Simulation summary

We ran HISS+SOC on Al3PSb2 in P3m1 and found that its calculated E_g (direct) is 1.145 eV.
When GaSbTeO6 in P312 is calculated with GGA-PBEsol, the CBM effective mass is 0.29 m₀.
When Rb2SeBr4I2 in C2/m is calculated with HSE06 hybrid DFT (remark: doubtful), the CBM effective mass is 0.36 m₀.
We ran HSE06 hybrid DFT on Ti3ZnB4 in Pmmm (remark: doubtful: it includes the strain energy of another functional's geometry) and found that its E_f is -0.92 eV atom⁻¹.
We ran GGA-PBEsol on CuYS2 in Pnma and found that its calculated bandgap is 0.94 eV.
When Al3PO7 in R3m is calculated with DD-RSH-CAM, the calculated bandgap is 9.95 eV.
When ordered W0.5Mo0.5Pt2 in P4/mmm is calculated with EAM (force field) (remark: without LO-TO splitting), the highest-frequency Γ mode without LO–TO splitting is 181 1/cm.
We ran rVV10 on V3MoS5Se3 in P3m1 and found that its incompressibility is 50 GPa.
We ran PBEsol+SOC on trinickel silicide in Fm-3m and found that its density of states within about 0.2 eV of the Fermi energy is 0.663 states/eV per atom.
We ran MACE-MPA-0 (machine-learned potential) on Cd5S4Te in P3m1 and found that its V/N is 28.3 Å³/atom.
We ran r2SCAN meta-GGA on Lu2PdAg in P4/mmm (uniaxial strain ε = +1.5% along [110]) (remark: without LO-TO splitting) and found that its highest-frequency Γ mode without LO–TO splitting is 127 1/cm.
When La2PtNiZn4 in Amm2 is calculated with GGA-PBEsol, the lowest Γ-point phonon frequency excluding acoustic modes (imaginary reported as negative) is 68.07 1/cm, the EPC constant λ is 0.455 and the 300 K electron mean free path is 4.804 nm.
We ran AM05 on Ag2Ga2S3Te in C2 and found that its V/N is 23.1 Å³/atom.
When HfNbAg in P4/nmm is calculated with r2SCAN meta-GGA, the E_f is -0.08 eV atom⁻¹.
We ran r²SCAN+D3(BJ) on ordered W0.5Mo0.5S2 in P-6m2 (+4.5% (0001) biaxial strain) and found that its relative change in the (0001) interplanar spacing is -1.554 %.
We ran HSE06 hybrid DFT on Ti4C2SbAs in P-6m2 (remark: doubtful: it includes the strain energy of another functional's geometry) and found that its E_f is -0.93 eV atom⁻¹.
When monoclinic As2Se3 in P21/c (-1% uniaxial strain along [001]) is calculated with rVV10 (remark: without LO-TO splitting), the highest-frequency Γ mode without LO–TO splitting is 257 1/cm.
When zinc-blende boron monophosphide in F-43m (-3.6% biaxial (111) strain at constant perpendicular cell length) is calculated with evGW0@PBEsol, the calculated bandgap is 1.69 eV. Experimentally, unstrained BP (zincblende, F-43m) has a band gap of 2.1 eV (300 K).
When Ta2W3 in R-3m is calculated with PET-OMAD-S (machine-learned potential) (remark: without LO-TO splitting), the highest-frequency Γ mode without LO–TO splitting is 195 1/cm.
We ran HSE06 hybrid DFT on ordered PbSe0.6Te0.4 in Immm (external pressure of 4 GPa) and found that its calculated bandgap is 0.48 eV.
We ran r2SCAN meta-GGA on LiScSe2 in P-3m1 and found that its ρ is 4.221 g/cm³, its nearest-neighbor distance averaged over all atoms is 2.729 Å, its cell length a is 3.827 Å, its cell parameter along the c axis is 6.510 Å and its average nearest-neighbor distance at the 6-coordinate Se site is 2.744 Å.
When SrPbF6 in R-3 is calculated with DFT-LDA, the direction-averaged optical dielectric constant is 2.837, the orientationally averaged refractive index in the long-wavelength limit is 1.684 and the optical birefringence (extraordinary minus ordinary) is 0.087.
We ran GGA-PBEsol on SrCa5P3At3 in Cm (external pressure of 6 GPa) (remark: without LO-TO splitting) and found that its highest-frequency Γ mode without LO–TO splitting is 308 1/cm.
When PtRu3 in Pm-3m (in the unit cell of PtCu3) is calculated with r2SCAN meta-GGA, the nearest-neighbor distance averaged over all atoms is 2.605 Å and the average nearest-neighbor distance at the 12-coordinate Ru site is 2.605 Å.